Simulation summary

[r²SCAN shifted to the HSE06 gap] YMoB4 (#55): calculated onset above band gap = 0.14 eV, onset of direct absorption at 10 per μm = 0.99 eV, direct absorption at 589 nm = 53 per μm, efficiency of an ideal solar cell 0.5 μm thick by direct absorption = 14.5 %
[HSE06] C18H18Cl2N2O2 (P-1): calculated band gap = 3.77 eV
[r2SCAN] MgZr3Zn4 (#139): mean Bader basin volume (Mg) = 6.0 Å³, mean Bader basin volume (Zr) = 17.0 Å³, mean Bader basin volume (Zn) = 21.5 Å³
[r²SCAN+U+rVV10] Na3Li3MnBr8 (#166): hole mass (in the ab plane) = 1.7 m_e, hole mass (along c) = 2.8 m_e
[r²SCAN+rVV10] C10H20O2 (#4): gap slope with pressure = 258 meV/GPa, calculated gap slope with log volume = -2.95 eV, calculated least direct gap slope with log volume = -3.07 eV, hydrostatic bulk modulus = 11.4 GPa
[r²SCAN+U] MgMnV(PO4)2F2 (P-1): calculated band gap = 0.45 eV
[r2SCAN] EuIr4B4 (#86): sizes of spin moments (with spin-orbit coupling, Eu) = 6.58 μB
[r2SCAN] Ti3V2Ga3 (#193): electrons per atom (filled shells, Ga 4p) = 2.6, band centre from the Fermi level (filled shells, Ga 4p) = -2.34 eV
[HSE06] CaNi2F6 (#162): calculated least direct gap = 6.37 eV
[r2SCAN] BaAuNpO6 (#5): mean electron effective mass = 33.00 electron masses
[r²SCAN+rVV10] AgSbP2S6 (#2): hole mass (at 3° from [1−10]) = 1.0 m_e, hole mass (at 11° from [110]) = 3.4 m_e, hole mass (at 7° from c) = 7.3 m_e
[r2SCAN] Ti4Ta4Mo3 (#12): bulk modulus = 180 GPa